Calculated properties

C$_{6}$H$_{6}$N$_{2}$O in P2$_{1}$/c, #14 was studied in r²SCAN+rVV10, where its electron mass (at 16° from a) equals 4.5 m_e, its electron mass (along b) equals 12 m_e and its electron mass (at 16° from the normal to the ab plane) equals 20 m_e.

MnCo$_{5}$MgO$_{12}$ in P1, #1 was studied in r²SCAN+U+rVV10, where its electron mass (at 10° from the normal to the ac plane) equals 30 m_e and its electron mass (at 10° from a) equals 48 m_e.

Within r²SCAN+rVV10, CdCa$_{2}$AsP in Cmc2$_{1}$, #36 is found to have an electron mass (along a) of 0.21 m_e, an electron mass (along c) of 0.57 m_e and an electron mass (along b) of 0.62 m_e.

Ga$_{2}$Ag$_{2}$Se$_{3}$S in C2, #5 was studied in r²SCAN, where its electron mass (at 11° from a) equals 0.13 m_e, its electron mass (at 11° from the normal to the ab plane) equals 0.14 m_e and its electron mass (along b) equals 0.14 m_e.

Within r²SCAN, Mo$_{2}$YRbO$_{8}$ in P$\bar{3}$m1, #164 is found to have an electron mass (in the ab plane) of 1.2 m_e and an electron mass (along c) of 6.5 m_e.

AcNdNa$_{2}$Te$_{4}$ in P2/m, #10 was studied in r²SCAN+rVV10, where its electron mass (along b) equals 0.45 m_e, its electron mass (at 3° from c) equals 0.46 m_e and its electron mass (at 3° from the normal to the bc plane) equals 0.62 m_e.

NiSn$_{3}$P$_{4}$O$_{16}$ in Pm, #6 was studied in r²SCAN+U, where its electron mass (along b) equals 0.50 m_e, its electron mass (at 22° from the normal to the bc plane) equals 1.6 m_e and its electron mass (at 5° from [10−1]) equals 1.9 m_e.

Within r²SCAN, CaLuGaO4 in Pnma is found to have an electron mass (along b) of 0.40 m_e, an electron mass (along a) of 0.43 m_e and an electron mass (along c) of 0.44 m_e.